Computed values

VReIr6 (space group P-6m2) (+1.5% biaxial strain in the (10-10) plane, other dimensions held) was studied in PBE, where its calculated electronic band gap equals 0.00 eV. Within MACE-MPA-0 (machine-learned potential), magnesium tin nitride (space group I-42d) is found to have a C44 of 86.84 GPa, a Hill-averaged Poisson ratio of 0.321, a polycrystalline P-wave velocity of 6.639 km/s, an isotropic aggregate VS of 3.408 km/s and a Debye temperature derived from elastic moduli of 467.0 K.